## SiH3N(CH3)2* → SiH2N(CH3)2* + H* on Ni/Si-terminated NiSi(111) with 8.6 preadsorbed CO per nm², slab area 1.16 × 10⁻¹⁴ cm² per cell
harmonic transition-state theory on optB88-vdW//rev-vdW-DF2 results
remark: the same calculation in rev-vdW-DF2 missed its lab check on clean surfaces' barriers; the surface itself rearranges; the barrier may be too high, as the path starts above the reactants' lowest state; the layer rearranges into a higher form than its reference, and a lower one may exist; may be too fast, as any rise to the separated fragments isn't counted
log10 of the forward rate constant in s⁻¹ (200 °C): 1.5
log10 of the forward rate constant in s⁻¹ (300 °C): 3.3
log10 of the forward rate constant in s⁻¹ (400 °C): 4.5

## CHCCH(CH)O* dissociation into CHCHO* and CHC* on Rh(100)
harmonic transition-state theory on optB88-vdW//rev-vdW-DF2 results
remark: the same calculation in rev-vdW-DF2 missed its lab check on barriers
log10 of the forward rate constant in s⁻¹ (200 °C): 7.6
log10 of the forward rate constant in s⁻¹ (300 °C): 8.7
log10 of the forward rate constant in s⁻¹ (400 °C): 9.5
log10 of the backward rate constant in s⁻¹ (300 °C, per site at unit coverages): -0.4

## cleavage of AlH(CH3)2I* into AlH(CH3)2* and I* on the Al/Cu-terminated (101) surface of θ-phase CuAl2
harmonic transition-state theory on r2SCAN+rVV10//rev-vdW-DF2 results
remark: the same calculation in rev-vdW-DF2 missed its lab check on barriers; a bond is so stretched that an adsorbate may be little more than its pieces; the barrier may be far too high, as the path may not begin at the reactant's lowest pose
log10 of the forward rate constant in s⁻¹ (200 °C): 6.6
log10 of the forward rate constant in s⁻¹ (300 °C): 7.7
log10 of the forward rate constant in s⁻¹ (400 °C): 8.4

## reaction MoH2Cp2* → MoH2(Cp)* + (Cp)* on Mo(321) precovered with 6.6 CO per nm², slab area 1.67 × 10⁻¹⁴ cm² per cell
harmonic transition-state theory on rev-vdW-DF2 results
remark: this method missed its lab check on clean surfaces' barriers; an adsorbate's ring lies on the surface, and has nearly left its metal; the barrier may be too high, as the path starts above the reactants' lowest state; may be too fast, as any rise to the separated fragments isn't counted
log10 of the forward rate constant in s⁻¹ (200 °C): 7.6
log10 of the forward rate constant in s⁻¹ (300 °C): 8.5
log10 of the forward rate constant in s⁻¹ (400 °C): 9.2

## the reaction Ti(CH3)Cl3* → Ti(CH3)Cl2* + Cl* on Al-terminated Al3Ti(110) precovered with 17.1 H per nm², 1.4 nm² cell
harmonic transition-state theory on rev-vdW-DF2 results
remark: this method missed its lab check on clean surfaces' barriers; the search may have missed a lower arrangement of the layer; may be too fast, as any rise to the separated fragments isn't counted
log10 of the forward rate constant in s⁻¹ (200 °C): 10.9
log10 of the forward rate constant in s⁻¹ (300 °C): 11.2
log10 of the forward rate constant in s⁻¹ (400 °C): 11.3

## dissociation of adsorbed CH3OH into adsorbed CH2OH and H on Cl-precovered Ir(111) (7.8 Cl atoms per nm²), slab area 1.03 × 10⁻¹⁴ cm² per cell
harmonic transition-state theory on r2SCAN+rVV10//rev-vdW-DF2 results
remark: the same calculation in rev-vdW-DF2 missed its lab check on clean surfaces' barriers; the layer rearranges into a higher form than its reference, and a lower one may exist; the barrier may be too high, as the path starts above the reactants' lowest state; the search may have missed a lower arrangement of the layer
log10 of the forward rate constant in s⁻¹ (200 °C): 2.1
log10 of the forward rate constant in s⁻¹ (300 °C): 4.0
log10 of the forward rate constant in s⁻¹ (400 °C): 5.4
log10 of the backward rate constant in s⁻¹ (300 °C, per site at unit coverages): 9.1

## Ni(iPr-amd)2* → Ni(CH3CH(CH3)NC(CH3)NC(CH3)CH3)(iPr-amd)* + H* on Al/Ni-terminated NiAl(110) in the presence of 3.0 preadsorbed C2H5 per nm², 1.64 nm² cell, iPr-amd: N,N'-diisopropylacetamidinate
harmonic transition-state theory on r2SCAN+rVV10//rev-vdW-DF2 results
remark: the same calculation in rev-vdW-DF2 missed its lab check on clean surfaces' barriers; may be too fast, as any rise to the separated fragments isn't counted
log10 of the forward rate constant in s⁻¹ (200 °C): 3.6
log10 of the forward rate constant in s⁻¹ (300 °C): 5.6
log10 of the forward rate constant in s⁻¹ (400 °C): 7.1
log10 of the reaction probability per collision from the gas (300 °C, if the layer doesn't block it): -5.3

## reaction CoCp(CO)2* → CoCp(CO)* + CO* on Co/Si-terminated CoSi(100) precovered with 20.5 Co per nm², slab area 1.56 × 10⁻¹⁴ cm² per cell
harmonic transition-state theory on rev-vdW-DF2 results
remark: this method missed its lab check on clean surfaces' barriers; a pose with a barely broken bond is lower; an adsorbate's ring lies on the surface, and has nearly left its metal; an adsorbed state may be short-lived; it may split as it lands; no saddle was found on the path; may be too fast, as any rise to the separated fragments isn't counted
log10 of the forward rate constant in s⁻¹ (200 °C): 12.7
log10 of the forward rate constant in s⁻¹ (300 °C): 12.8
log10 of the forward rate constant in s⁻¹ (400 °C): 12.8

## reaction Ru(CH2CHCHCH2)(PhEt)* + O* → Ru(CH2CHCHCH)(PhEt)* + OH* on Ru(0001) precovered with 7.5 O per nm², 1.59 nm² cell, PhEt: ethylbenzene
harmonic transition-state theory on RPBE//rev-vdW-DF2 results
remark: an adsorbate's ring lies on the surface, and has nearly left its metal; an adsorbed state may be short-lived; the barrier may be far too high, as the path may not begin at the reactant's lowest pose; may be too fast, as any rise to the separated fragments isn't counted
log10 of the forward rate constant in s⁻¹ (200 °C, per site at unit coverages): -8.1
log10 of the forward rate constant in s⁻¹ (300 °C, per site at unit coverages): -4.4
log10 of the forward rate constant in s⁻¹ (400 °C, per site at unit coverages): -1.7

## reaction Ru(acac)2(CO)2* → Ru(CH3C(O)CC(CH3)O)(acac)(CO)2* + H* on Al-terminated RuAl(100) precovered with 22.3 Ru per nm², 1.61 nm² cell, acac: acetylacetonate
harmonic transition-state theory on rev-vdW-DF2 results
remark: this method missed its lab check on clean surfaces' barriers; the program warned about an electronic state; the search may have missed a lower arrangement of the layer; may be too fast, as any rise to the separated fragments isn't counted
log10 of the forward rate constant in s⁻¹ (200 °C): 6.4
log10 of the forward rate constant in s⁻¹ (300 °C): 7.7
log10 of the forward rate constant in s⁻¹ (400 °C): 8.6
log10 of the reaction probability per collision from the gas (300 °C): 0.0

## reaction Al(N(CH3)2)3I* → Al(N(CH3)2)2I* + N(CH3)2* on Al/Cu-terminated η2-CuAl(001) (axes b < c < a)
harmonic transition-state theory on RPBE//rev-vdW-DF2 results
remark: DFT didn't follow the whole path
log10 of the forward rate constant in s⁻¹ (200 °C): 6.7
log10 of the forward rate constant in s⁻¹ (300 °C): 7.8
log10 of the forward rate constant in s⁻¹ (400 °C): 8.7
log10 of the backward rate constant in s⁻¹ (300 °C, per site at unit coverages): 1.9

## SiH3SiH2SiH2–H bond-breaking step Si3H8* → SiH3SiH2SiH2* + H* on Si-terminated CoSi2(111) with 3.4 acac nm⁻² preadsorbed, 1.49 nm² cell, acac: acetylacetonate
harmonic transition-state theory on optB88-vdW//rev-vdW-DF2 results
remark: the same calculation in rev-vdW-DF2 missed its lab check on clean surfaces' barriers; the layer has a lower arrangement that the search missed
log10 of the forward rate constant in s⁻¹ (200 °C): -3.6
log10 of the forward rate constant in s⁻¹ (300 °C): -1.0
log10 of the forward rate constant in s⁻¹ (400 °C): 0.8
log10 of the reaction probability per collision from the gas (300 °C, if the layer doesn't block it): -13.2

## reaction SiH3N(CH3)2* → SiH2N(CH3)2* + H* on Si-terminated MnP-type RhSi(011) (axes b < a < c) precovered with 10.1 F per nm², slab area 1.58 × 10⁻¹⁴ cm² per cell
harmonic transition-state theory on rev-vdW-DF2 results
remark: this method missed its lab check on clean surfaces' barriers; the surface itself rearranges; the layer rearranges into a lower form than its reference; it may split as it lands; the layer has a lower arrangement that the search missed; counts from the reactant's rearranged layer; may include a further rebuilding of the surface; may be too fast, as any rise to the separated fragments isn't counted
log10 of the forward rate constant in s⁻¹ (200 °C): 11.0
log10 of the forward rate constant in s⁻¹ (300 °C): 11.3
log10 of the forward rate constant in s⁻¹ (400 °C): 11.5

## the reaction Ru(CO)4* → Ru(CO)3* + CO* on Ru/Si-terminated CsCl-type RuSi(110) precovered with 4.1 CO per nm², 0.97 nm² cell
harmonic transition-state theory on rev-vdW-DF2 results
remark: this method missed its lab check on clean surfaces' barriers; it may split as it lands; the barrier may be too high, as the path starts above the reactants' lowest state; the saddle has no imaginary mode on a rigid slab; may be too fast, as any rise to the separated fragments isn't counted
log10 of the forward rate constant in s⁻¹ (200 °C): 9.1
log10 of the forward rate constant in s⁻¹ (300 °C): 9.6
log10 of the forward rate constant in s⁻¹ (400 °C): 10.0

## reaction Si3H8* → SiH3SiH2* + SiH3* on Si-terminated tetragonal MoSi2(112) precovered with 6.5 Br per nm², slab area 1.24 × 10⁻¹⁴ cm² per cell
harmonic transition-state theory on rev-vdW-DF2 results
remark: this method missed its lab check on clean surfaces' barriers; the surface itself rearranges; the layer has a lower arrangement that the search missed; the barrier may be too high, as the path starts above the reactants' lowest state; the layer rearranges into a higher form than its reference, and a lower one may exist
log10 of the forward rate constant in s⁻¹ (200 °C): -8.1
log10 of the forward rate constant in s⁻¹ (300 °C): -4.8
log10 of the forward rate constant in s⁻¹ (400 °C): -2.5

## HfNF2* → HfF2* + N* on the Hf/N-terminated HfN(100) surface
harmonic transition-state theory on RPBE//rev-vdW-DF2 results
remark: the saddle has no imaginary mode on a rigid slab; a much lower path may exist
log10 of the forward rate constant in s⁻¹ (200 °C): -14.9
log10 of the forward rate constant in s⁻¹ (300 °C): -10.0
log10 of the forward rate constant in s⁻¹ (400 °C): -6.5
log10 of the backward rate constant in s⁻¹ (300 °C, per site at unit coverages): 9.3